DFT results

At the GAM level, orthorhombic Ca1 Cd1 Cu4 Si2 Te8 in #38 shows a hole mass (harmonic mean over directions) of 0.233 m_e.
At the DFT (LDA) level, monoclinic Br3 Cs1 Zn1 in #12 (remark: doubtful: it relaxed to a cell whose proportions differ from the given one's by over 8%) shows a hole mass (harmonic mean over directions) of 0.833 m_e, a shear modulus (Hill average) of 7.56 GPa, a Young's modulus (Hill average) of 19.92 GPa, a Poisson's ratio (Hill average) of 0.317 and a longitudinal speed of sound in a polycrystal of 2.461 km/s.
According to MS0, a sheet of ThNAt in P4/nmm (2 layers) has a hole mass (harmonic mean over directions) of 0.369 m_e.
According to DFT (r2SCAN), tetragonal Au2 Hg1 O4 in #88 has a hole mass (harmonic mean over directions) of 1.970 m_e.